- amorphous In-Zn oxide (In:Zn = 5:1), O atom (bonded to 2 In and 1 Zn; 3.07 Å from the defect) at an O vacancy (charge 0; the missing O was bonded to 3 In; nearest metals In at 1.6 Å, In at 1.9 Å, In at 2.1 Å, In at 3.6 Å and In at 3.6 Å): LAK on r²SCAN geometries (remark: such values missed their lab check; a learned potential made the glass) NQCC C_Q for ¹⁷O 2.03 MHz
- a-HfO2 with OH coverage of 6.7 nm⁻², N atom (in C12H29N3Ta; bonded to C and Ta) of the adsorbed product of the step O-H* + Ta(NtBu)(NEt2)3 → O-Ta(NtBu)(NEt2)2* + HNEt2, coverage 0.84 per nm²: r²SCAN on r²SCAN+rVV10 geometries (remark: one small patch, and a learned potential made the glass; the product may have lower forms) net Bader charge of the nitrogen atom in the ground state -1.27 e, atoms-in-molecules (AIM) charge on N with the core vacancy present and its charge counted -1.13 e, screening electrons gained by the adsorbate with the core hole (Bader count, which overstates charge transfer) 0.17